{"formula": "pristine monoclinic HfO₂(-111)", "case": "one impact of a neutral 25 eV Cl atom, incident along the normal, aimed at a point 0.1 Å from the highest Hf atom, on a line that passes 1.69 Å from O at the top and 0.10 Å from Hf 0.9 Å below the top, slab at 0 K, depths below the host's highest atom, negative above it", "xc": "r²SCAN molecular dynamics", "remark": "the total energy wasn't well conserved; one trajectory, not a mean", "increase in potential energy at t = 515.3 fs [eV]": 4.56}
{"formula": "Cu(111) without adsorbates", "case": "one impact of a neutral 35 eV Ar atom, incident along the normal, on a line that passes 0.71 Å from Cu at the top and 1.90 Å from Cu at the top, slab at 0 K, depths below the host's highest atom, negative above it", "xc": "r²SCAN molecular dynamics", "remark": "one trajectory, not a mean", "increase in potential energy at t = 536.9 fs [eV]": 6.79}
{"formula": "(110) surface of tungsten, initially bare, with 4.7 fluorine atoms added per square nanometer", "case": "recoil ejection of F from the surface, kick along the outward normal to the F atom, which has 3 F-W bonds to the surface and lies 0.12 Å below the highest atom, 0.85 nm² cell at 0 K, one trajectory after a recoil of 5.452 eV", "xc": "r²SCAN molecular dynamics", "increase in potential energy at t = 7.45 fs [eV]": 0.92, "increase in potential energy at t = 16 fs [eV]": 2.27, "increase in potential energy at t = 24.5 fs [eV]": 3.18, "increase in potential energy at t = 36.88 fs [eV]": 3.90, "increase in potential energy at t = 51.63 fs [eV]": 4.23, "increase in potential energy at t = 64.92 fs [eV]": 4.35}
{"formula": "a-SiO₂ surface model carrying 1.4 free OH per square nanometre", "case": "one impact of a neutral 25 eV Ne atom, incident along the normal, aimed at a point 0.1 Å from the highest Si atom, on a line that passes 1.28 Å from O at the top and 1.96 Å from H 0.1 Å above the top, slab at 0 K, depths below the host's highest atom, negative above it", "xc": "r²SCAN molecular dynamics", "remark": "the total energy wasn't well conserved; one trajectory, not a mean; a learned potential made the glass", "increase in potential energy at t = 0.8 fs [eV]": 0.00, "increase in potential energy at t = 5.1 fs [eV]": 0.25, "increase in potential energy at t = 9.3 fs [eV]": 2.24, "increase in potential energy at t = 14 fs [eV]": 7.24, "increase in potential energy at t = 18.7 fs [eV]": 13.09, "increase in potential energy at t = 21.2 fs [eV]": 11.76}
{"formula": "initially bare TiN(100), after adding 8.4 Cl per nm²", "case": "one impact of a neutral 25 eV Ar atom, incident along the normal, on a line that passes 1.36 Å from Cl 2.2 Å above the top and 1.01 Å from N 0.3 Å below the top, slab at 0 K, depths below the host's highest atom, negative above it", "xc": "r²SCAN molecular dynamics", "remark": "one trajectory, not a mean", "increase in potential energy at t = 192.8 fs [eV]": 10.04, "increase in potential energy at t = 234.9 fs [eV]": 9.41}
{"formula": "partially Cl-substituted H–Si(111), one H per top Si atom before 7.8 H→Cl exchanges per nm²", "case": "one impact of a neutral 50 eV Ar atom, incident along the normal, on a line that passes 1.72 Å from Cl 2.1 Å above the top and 1.72 Å from Si at the top, slab at 0 K, depths below the host's highest atom, negative above it", "xc": "r²SCAN molecular dynamics", "remark": "one trajectory, not a mean", "increase in potential energy at t = 27.2 fs [eV]": 5.35, "increase in potential energy at t = 31.9 fs [eV]": 5.94, "increase in potential energy at t = 61.5 fs [eV]": 26.71, "increase in potential energy at t = 161.5 fs [eV]": 29.80, "increase in potential energy at t = 368.5 fs [eV]": 22.67, "increase in potential energy at t = 614.5 fs [eV]": 18.72}
{"formula": "Cl-covered Si₀.₅Ge₀.₅(100)(2×1) (two Cl per dimer, one on each atom)", "case": "one impact of a neutral 50 eV Ar atom, incident at 55° from the normal, on a line that passes 1.64 Å from Cl 2.0 Å above the top and 1.44 Å from Cl 1.9 Å above the top, slab at 0 K, depths below the host's highest atom, negative above it", "xc": "r²SCAN molecular dynamics", "remark": "one trajectory, not a mean", "increase in potential energy at t = 0.8 fs [eV]": -0.02, "increase in potential energy at t = 5 fs [eV]": 0.03, "increase in potential energy at t = 9.2 fs [eV]": 0.45, "increase in potential energy at t = 13.4 fs [eV]": 2.21, "increase in potential energy at t = 17.8 fs [eV]": 5.29, "increase in potential energy at t = 22.3 fs [eV]": 5.33}
{"formula": "Mo(110)(2×1)-O at half-monolayer coverage, threefold-hollow sites", "case": "one impact of a neutral 50 eV Ar atom, incident at 55° from the normal, on a line that passes 1.28 Å from O 1.1 Å above the top and 1.56 Å from Mo at the top, slab at 0 K, depths below the host's highest atom, negative above it", "xc": "r²SCAN molecular dynamics", "remark": "one trajectory, not a mean", "increase in potential energy at t = 0.8 fs [eV]": -0.03, "increase in potential energy at t = 5 fs [eV]": -0.01, "increase in potential energy at t = 9.2 fs [eV]": 0.30, "increase in potential energy at t = 13.4 fs [eV]": 2.08, "increase in potential energy at t = 17.7 fs [eV]": 5.95, "increase in potential energy at t = 22.1 fs [eV]": 7.03}
{"formula": "monolayer of MoS2, then modified (S replaced by 2 O: 11.5 per nm²)", "case": "recoil ejection of MoO4 from the surface, kick along the outward normal to the group MoO4 as a whole with ligands that it shared with its neighbours, which has 2 Mo-O and 3 O-Mo bonds to the surface and whose Mo lies 1.85 Å below the highest atom, 1.40 nm² cell at 0 K, one trajectory after a recoil of 24.06 eV", "xc": "r²SCAN molecular dynamics", "increase in potential energy at t = 190.41 fs [eV]": 12.87, "increase in potential energy at t = 215.84 fs [eV]": 13.89}